Within PBE, Ba2BiTaO6 (space group R-3) is found to have an energy relative to the Fm-3m structure of -20.02 meV/atom.